At the HSE06 ΔSCF on r2SCAN+rVV10 geometries level, a Cl atom (bonded to Al; accepting an H bond from O) of intact adsorbed AlMe2Cl on α-quartz SiO2(10-10) bearing 7.6 vicinal Si-OH per nm² (surface coverage 0.76 nm⁻²) (remark: not checked against measurements) shows a gas-phase-referenced Cl 2p3/2 CLS (Me2AlCl, Cl bonded to Al) of -0.96 eV. At the HSE06 ΔSCF on r2SCAN+rVV10 geometries level, a Cl atom (bonded to Si; accepting 2 H bonds from O) of intact adsorbed Si2Cl6 on β-Si3N4(0001) termination carrying 6.0 OH + 6.0 NH per nm² (surface coverage 0.67 nm⁻²) (remark: not checked against measurements; the surface is metastable, as it has a lower form; partly dissociated, with a bond stretched by over 18%; a bond of the surface opens) shows a Cl 2p3/2 binding energy minus that of Cl bonded to Si in gaseous Si2Cl6 of -2.74 eV. According to r2SCAN ΔSCF on r2SCAN+rVV10 geometries, a Cl atom (in Cl2Si; bonded to Si; accepting an H bond from O; Cl-Si 2.23 Å) of the adsorbed product of the step O-H* + O-SiCl3* → (O)2SiCl2* + HCl (earlier: SiCl4 binds at O-H and loses Cl as HCl) on surface-hydroxylated (0001) α-Al2O3 (areal density of bridging OH = 15.3 nm⁻²) (surface coverage 0.73 nm⁻²) (remark: not checked against measurements; the product may have lower forms) has a Cl 2p3/2 binding energy minus that of Cl bonded to Si in gaseous SiCl4 of -4.08 eV, an initial-state contribution to the Cl 2p3/2 core-level shift relative to Cl bonded to Si in gas-phase SiCl4 of -2.98 eV and a final-state term of ΔBE(Cl 2p3/2) vs. gas-phase SiCl4 (reference Cl bonded to Si) of -1.10 eV. At the r2SCAN ΔSCF on r2SCAN+rVV10 geometries level, a Cl atom (in AlCl; bonded to Al) of the adsorbed product of the step O-H* + O-AlMeCl* → (O)2AlCl* + CH4 (earlier: AlMe2Cl monomer binds at O-H and loses Me as CH4) on hydroxyl-terminated hexagonal La2O3(0001) with a surface OH density of 10.0 nm⁻² (surface coverage 0.83 nm⁻²) (remark: not checked against measurements; one of several forms of this termination; the surface is metastable, as it has a lower form; the product may have lower forms; a little less sure, as it converged slowly) shows a gas-phase-referenced Cl 2p3/2 CLS (Me2AlCl, Cl bonded to Al) of -2.78 eV and a final-state (screening) part of the Cl 2p3/2 shift (relative to Cl bonded to Al in gaseous AlMe2Cl) of -0.91 eV. According to HSE06 ΔSCF on r2SCAN+rVV10 geometries, a Cl atom (in Cl3Ti; bonded to Ti, and to Zr of the surface; Cl-Ti 2.36 Å, Cl-surface Zr 2.72 Å) of the adsorbed product of the step O-H* + TiCl4 → O-TiCl3* + HCl on hydroxylated (-111) surface of monoclinic ZrO2 with 4.5 bridging OH groups per nm² (surface coverage 0.75 nm⁻²) (remark: not checked against measurements; the product may have lower forms) has a Cl 2p3/2 binding energy minus that of Cl bonded to Ti in gaseous TiCl4 of -2.10 eV. At the HSE06 ΔSCF on r2SCAN+rVV10 geometries level, a Cl atom (in CH3Cl2Si; bonded to Si; accepting an H bond from O) of reacted SiMeCl3 (split into CH3Cl2Si (on Hf and O) and Cl (on Hf)) on hydroxylated (-111) surface of monoclinic HfO2 with 2.3 terminal and 2.3 bridging OH groups per nm² (surface coverage 0.76 nm⁻²) (remark: not checked against measurements; other products may be lower) shows a core-level Cl 2p3/2 binding-energy shift (relative to Cl bonded to Si in gaseous SiMeCl3) of -1.09 eV. At the r2SCAN ΔSCF on r2SCAN+rVV10 geometries level, a Cl atom (bonded to 3 Ti of the surface) of the adsorbed product of the step MoCl5 → MoCl4* + Cl* on bare Ti(0001) (coverage 0.84 per nm²) (remark: not checked against measurements; the product may have lower forms) shows a Cl 2p3/2 BE shift (after adding the work function of the surface without adsorbates, reference: Cl attached to H in HCl vapor) of -3.18 eV, a Cl 2p3/2 BE shift, initial-state part (adsorbate-free surface WF added, reference: Cl bonded to H in gas-phase HCl) of 0.92 eV and an electronic relaxation part of the work-function-corrected chlorine 2p3/2 XPS shift vs. Cl attached to H in HCl vapour (Φ of the adsorbate-free surface added) of -4.10 eV. At the RPBE ΔSCF on r2SCAN+rVV10 geometries level, a Cl atom (bonded to 3 Ta of the surface) of reacted SiMe3Cl (split into C2H6Si (on Ta), CH3 (on Ta) and Cl (on Ta)) on bare θ-TaN(0001), ending in Ta (coverage 1.12 per nm²) (remark: not checked against measurements; the surface is metastable, as it has a lower form; other products may be lower) shows a core-level Cl 2p3/2 binding-energy shift (relative to Cl bonded to Si in gaseous SiMe3Cl, after adding the adsorbate-free surface's work function) of -0.55 eV. At the r2SCAN ΔSCF on r2SCAN+rVV10 geometries level, a Cl atom (bonded to Ga of the surface; accepting an H bond from O) of reacted SiMe3Cl (split into C3H10OSi (with OH from the slab, with no bond to the surface) and Cl (on Ga)) on GaN (10-10) face with all top gallium sites singly occupied by OH and all top nitrogen sites singly occupied by hydrogen (surface coverage 1.01 nm⁻²) (remark: not checked against measurements; other products may be lower) shows a Cl 2p3/2 core-electron binding energy (CEBE) shift referenced to Cl attached to Si in an isolated Si(CH3)3Cl molecule of -1.41 eV, an initial-state part of the Cl 2p3/2 shift (relative to Cl bonded to Si in gaseous SiMe3Cl) of 0.23 eV and a final-state (screening) part of the Cl 2p3/2 shift (relative to Cl bonded to Si in gaseous SiMe3Cl) of -1.64 eV. At the r2SCAN ΔSCF on r2SCAN+rVV10 geometries level, a Cl atom (bonded to Ti of the surface) of reacted WCl5 (split into Cl4W (on Si and Ti) and Cl (on Ti)) on bare C54-TiSi2(001) (coverage 0.64 per nm²) (remark: not checked against measurements; the thin slab distorts; the surface is metastable, as it has a lower form; other products may be lower) shows a Cl 2p3/2 BE shift (after adding the work function of the surface without adsorbates, reference: Cl attached to H in HCl vapor) of -5.57 eV, a Cl 2p3/2 BE shift, initial-state part (adsorbate-free surface WF added, reference: Cl bonded to H in gas-phase HCl) of -1.61 eV and an electronic relaxation part of the work-function-corrected chlorine 2p3/2 XPS shift vs. Cl attached to H in HCl vapour (Φ of the adsorbate-free surface added) of -3.96 eV. At the r2SCAN ΔSCF on r2SCAN+rVV10 geometries level, a Cl atom (bonded to Cl, and to O of the surface) of intact adsorbed Cl2 on hydroxylated (0001) slab of wurtzite ZnO (bridging OH: 5.6 nm⁻²) (surface coverage 0.92 nm⁻²) (remark: not checked against measurements; the slab has an unscreened polarization field; partly dissociated, with a bond stretched by over 18%; at best metastable, as a reacted form is lower; a bond of the surface opens; less sure, as electrons probably drifted into a level that the hole pulls down) shows a Cl 2p3/2 BE shift (reference: Cl attached to Cl in Cl2 vapor) of -4.34 eV and a screening contribution to the Cl 2p3/2 binding energy shift vs. Cl bonded to Cl in gaseous Cl2 of -2.96 eV. At the r2SCAN ΔSCF on r2SCAN+rVV10 geometries level, a Cl atom (bonded to Ti of the surface) of the adsorbed product of the step AlCl3 → AlCl2* + Cl* on bare TiN(100) surface (surface coverage 0.86 nm⁻²) (remark: not checked against measurements; the product may have lower forms) shows a Cl 2p3/2 BE shift (after adding the work function of the surface without adsorbates, reference: Cl attached to Al in AlCl3 vapor) of -5.74 eV, a Cl 2p3/2 BE shift, initial-state part (adsorbate-free surface WF added, reference: Cl bonded to Al in gas-phase AlCl3) of -3.02 eV and an electronic relaxation part of the work-function-corrected chlorine 2p3/2 XPS shift vs. Cl attached to Al in AlCl3 vapour (Φ of the adsorbate-free surface added) of -2.72 eV. At the PBEsol ΔSCF on r2SCAN+rVV10 geometries level, a Cl atom (in Cl2HSi; bonded to Si, and to Al of the surface) of reacted SiHCl3 (split into Cl2HSi (on Al and N) and Cl (on Al)) on bare AlN(10-10) surface (surface coverage 1.08 nm⁻²) (remark: not checked against measurements; other products may be lower) shows a Cl 2p3/2 binding energy minus that of Cl bonded to Si in gaseous SiHCl3 of -1.37 eV. According to HSE06 ΔSCF on r2SCAN+rVV10 geometries, a Cl atom (bonded to Hf; Cl-Hf 2.37 Å; one of 2 alike) of intact adsorbed HfCl4 on bare Si(111), with adatoms and rest atoms (2×2) (surface coverage 0.65 nm⁻²) (remark: not checked against measurements; the real surface's full reconstruction is left out; partly dissociated, with a bond stretched by over 18%; at best metastable, as a reacted form is lower) has a Cl 2p3/2 binding energy minus that of Cl bonded to Hf in gaseous HfCl4 of -2.66 eV. According to PBEsol ΔSCF on r2SCAN+rVV10 geometries, a Cl atom (bonded to In of the surface) of reacted Si2Cl6 (split into Cl5Si2 (on P) and Cl (on In)) on bare InP(110) (coverage 0.68 per nm²) (remark: not checked against measurements; other products may be lower) has a Cl 2p3/2 binding energy minus that of Cl bonded to Si in gaseous Si2Cl6 of -3.78 eV. According to HSE06 ΔSCF on r2SCAN+rVV10 geometries, a Cl atom (in AlCl; bonded to Al; accepting an H bond from O) of the adsorbed product of the step O-H* + O-AlMeCl* → (O)2AlCl* + CH4 (earlier: AlMe2Cl monomer binds at O-H and loses Me as CH4) on amorphous InGaZnO4 with 6.9 OH per nm² (coverage 0.86 per nm²) (remark: not checked against measurements; one small patch, and a learned potential made the glass; the surface is metastable, as it has a lower form; the product may have lower forms) has a gas-phase-referenced Cl 2p3/2 CLS (Me2AlCl, Cl bonded to Al) of -1.97 eV. According to PBEsol ΔSCF on r2SCAN+rVV10 geometries, a Cl atom (in Cl3Si; bonded to Si) of the adsorbed product of the step SiCl4 → SiCl3* + Cl* on bare Rh(111) slab (surface coverage 1.01 nm⁻²) (remark: not checked against measurements; the product may have lower forms) has a Cl 2p3/2 BE shift (after adding the work function of the surface without adsorbates, reference: Cl attached to Si in SiCl4 vapor) of -2.38 eV. At the PBEsol ΔSCF on r2SCAN+rVV10 geometries level, a Cl atom (in Cl3Zr; bonded to Zr; accepting an H bond from O; one of 3 alike) of the adsorbed product of the step O-H* + ZrCl4 → O-ZrCl3* + HCl on TiO2(001) (anatase, hydroxylated, terminal OH at 4.7 nm⁻²) (surface coverage 0.78 nm⁻²) (remark: not checked against measurements; the real surface's full reconstruction is left out; the product may have lower forms) shows a Cl 2p3/2 binding energy minus that of Cl bonded to Zr in gaseous ZrCl4 of -1.85 eV. At the r2SCAN ΔSCF on r2SCAN+rVV10 geometries level, a Cl atom (bonded to 3 Mo of the surface; one of 3 alike) of reacted SiMeCl3 (split into CH3Si (on Mo) and 3 × Cl (on Mo)) on bare Mo(110) (coverage 0.89 per nm²) (remark: not checked against measurements; other products may be lower) shows a core-level Cl 2p3/2 binding-energy shift (relative to Cl bonded to Si in gaseous SiMeCl3, after adding the adsorbate-free surface's work function) of -2.17 eV, an initial-state part of the Cl 2p3/2 shift (relative to Cl bonded to Si in gaseous SiMeCl3, after adding the adsorbate-free surface's work function) of 1.09 eV and a final-state (screening) part of the Cl 2p3/2 shift (relative to Cl bonded to Si in gaseous SiMeCl3, after adding the adsorbate-free surface's work function) of -3.26 eV. According to r2SCAN ΔSCF on r2SCAN+rVV10 geometries, a Cl atom (bonded to 3 Pt of the surface; one of 2 alike) of the adsorbed product of the step WCl4* → WCl3* + Cl* (earlier: WCl5 dissociates at its bond to Cl) on bare Pt(111) (coverage 0.94 per nm²) (remark: not checked against measurements; the program warned about the relaxation's electronic state; the product may have lower forms) has a Cl 2p3/2 BE shift (after adding the work function of the surface without adsorbates, reference: Cl attached to H in HCl vapor) of -3.31 eV, a Cl 2p3/2 BE shift, initial-state part (adsorbate-free surface WF added, reference: Cl bonded to H in gas-phase HCl) of 1.59 eV and an electronic relaxation part of the work-function-corrected chlorine 2p3/2 XPS shift vs. Cl attached to H in HCl vapour (Φ of the adsorbate-free surface added) of -4.90 eV. At the r2SCAN ΔSCF on r2SCAN+rVV10 geometries level, a Cl atom (bonded to 3 Au of the surface) of the adsorbed product of the step MoO2Cl2 → MoO2Cl* + Cl* on bare Au(111) slab (surface coverage 0.86 nm⁻²) (remark: not checked against measurements; the real surface's full reconstruction is left out; the product may have lower forms) shows a Cl 2p3/2 BE shift (after adding the work function of the surface without adsorbates, reference: Cl attached to Mo in MoO2Cl2 vapor) of -3.90 eV, a Cl 2p3/2 BE shift, initial-state part (adsorbate-free surface WF added, reference: Cl bonded to Mo in gas-phase MoO2Cl2) of -0.66 eV and an electronic relaxation part of the work-function-corrected chlorine 2p3/2 XPS shift vs. Cl attached to Mo in MoO2Cl2 vapour (Φ of the adsorbate-free surface added) of -3.24 eV. At the PBEsol ΔSCF on r2SCAN+rVV10 geometries level, a Cl atom (bonded to Al, and to Ru of the surface; one of 2 alike) of intact adsorbed AlMeCl2 on bare Ru(0001) (coverage 0.99 per nm²) (remark: not checked against measurements; at best metastable, as a reacted form is lower) shows a core-level Cl 2p3/2 binding-energy shift (relative to Cl bonded to Al in gaseous AlMeCl2, after adding the adsorbate-free surface's work function) of -2.07 eV.